According to r2SCAN+rVV10, the (110) surface of LiBr [F-43m] has an ionisation energy of 7.46 eV.
At the r²SCAN level, Al1 Pt7(102) surface [P4/mbm, No. 127] (remark: on (102), O next to Al, H to Pt) shows a DFT-r2SCAN reaction barrier for H2O dissociation from the adsorbed molecular precursor of 0.50 eV, a r2SCAN TS energy for H2O dissociation relative to the gas-phase molecule and clean surface of -0.3 eV and an adsorption energy ΔE_ads of H2O dissociated into neighboring fragments, calculated with r2SCAN of -0.97 eV.